First-principles data

Compound; Space group; Method; Atomic volume [A^3/atom]
Sn2S3Se; Pmn21; LDA; 22.5
ordered MoS0.5Se1.5; Pmn21; rev-vdW-DF2; 19.9
intermetallic Fe2CoNi; Pmmm; MACE-MPA-0 (machine-learned potential); 11.5
Na2PdF4 (sodium palladium fluoride); P21/c; r²SCAN; 13.6